## Sr2FeO3Br (P4/nmm), freestanding sheet, thickness 1 layer
BEEF-vdW results
net moment: 0.65 μB/atom

## ScTi2Co3 (P4/mmm)
rVV10 results
net moment: 0.33 μB/atom

## PrAuAl (Pnma)
HSE06 results
net moment: 0.78 μB/atom

## InNiF6 (R-3), (10-10) surface, 5.8 Å film
HSE06 results
net moment: 0.25 μB/atom

## CrMn2Ni (P4/mmm), (110) facet, 4.1-Å-thick slab
optB88-vdW results
remark: doubtful
net moment: 1.06 μB/atom

## Ir2CoZn (P4mm), (110) surface, 7.6 Å film
HSEsol results
net moment: 0.63 μB/atom

## Co3Al2Si (P4/mmm), (110) surface, 3.9 Å film
r²SCAN results
net moment: 0.57 μB/atom

## FeIr2Pd (R3m), (11-20) facet, 5.4-Å-thick slab
PBEsol results
net moment: 0.70 μB/atom

## RhCo (I41/amd), (110) surface, 10.2 Å film
r²SCAN results
net moment: 1.55 μB/atom

## Li3SbNi2O6 (C2/m), (010) facet, 8.9-Å-thick slab
PBEsol results
net moment: 0.33 μB/atom

## CeOBiS2 (P4/nmm)
PBEsol results
net moment: 0.14 μB/atom

## Rb2MnCu2Te4, (110) film, about 8 Å thick (on the ordered crystal's own axes)
PBEsol results
net moment: 0.33 μB/atom

## KLiMnCl6 (P312), (11-20) facet, 12.5-Å-thick slab
r2SCAN+rVV10 results
net moment: 0.33 μB/atom

## NiPt (C2/m)
r²SCAN results
net moment: 0.62 μB/atom
observed: NiPt (disordered, Fm-3m): saturation moment per atom = 0.25 μB (disordered, vibrating sample magnetometer)

## IrIn2BiO8 (Cmmm), (010) facet, 3.5-Å-thick slab
r²SCAN results
remark: not the ground state
net moment: 0.17 μB/atom

## Mn2GeO4 (Pbam), (010) facet, 13.9-Å-thick slab
PBEsol results
remark: not the ground state
net moment: 1.42 μB/atom

## PuOBr (P4/nmm), (100) facet, 8.1-Å-thick slab
r²SCAN results
net moment: 1.67 μB/atom

## Fe3Ni2 (Pmna), (001) facet, 11.3-Å-thick slab
BEEF-vdW results
net moment: 1.88 μB/atom

## MoGaO3 (C2/c), (001) facet, 7.8-Å-thick slab
r²SCAN results
remark: not the ground state; doubtful
net moment: 0.20 μB/atom

## Hf2VTe6 (C2/m)
r2SCAN+D3(BJ) results
net moment: 0.01 μB/atom

## Ca5Ir3S9O3 (P-62m)
vdW-DF-cx results
net moment: 0.00 μB/atom

## CaMnF6 (Fm-3m), (001) facet, 8.1-Å-thick slab
PBEsol+U results
net moment: 0.38 μB/atom

## CsInVCl6 (P312)
r2SCAN+rVV10 results
remark: not the ground state
net moment: 0.33 μB/atom

## Pt7Ni2, thin film exposing the (11-20) face, roughly 7 Å in thickness, a {211} face of the cubic parent, outermost platinum substituted with gold
r²SCAN results
net moment: 0.39 μB/atom

## CoPdNi3 (Cm), (010) facet, 7.6-Å-thick slab
HSE06 results
remark: doubtful: the cells may be in different spin or electronic states, so their differences needn't come from the stated change
net moment: 1.03 μB/atom

## BaSr3Ir2O9 (P-3m1)
PBEsol results
net moment: 0.26 μB/atom

## TiMnS4 (C2/m)
r²SCAN results
net moment: 0.50 μB/atom

## Heusler TiCo2Al (Fm-3m)
OFR2 results
net moment: 0.25 μB/atom
observed: saturation moment per atom = 0.175 μB (L2_1)

## Pt3Ni (Pmmm)
EV93 results
net moment: 0.49 μB/atom

## Ta5Fe (P4/mmm)
MS-B86bl results
net moment: 0.09 μB/atom

## FeCo3Pd3 (Imm2), (010) facet, 8.9-Å-thick slab
PBEsol results
net moment: 1.34 μB/atom

## CoRe2O8 (P-3m1), freestanding sheet, thickness 1 layer
rev-vdW-DF2 results
net moment: 0.27 μB/atom